crystal, system, method, remark, layer-resolved out-of-plane cation–anion polar shift (cation layer 8) [Å]
(0001)-oriented wurtzite AlN between shorted (110)-oriented tungsten electrodes, "8 cation planes thick, bcc W strained to fit the film, abrupt single-domain model, polarized from bottom to top, with one N vacancy in the layer of cation plane 6 from the bottom, one per 42 Å², neutral cell, planes counted from the interface that the polarization points away from", r2SCAN+rVV10, not checked against measurements, 0.71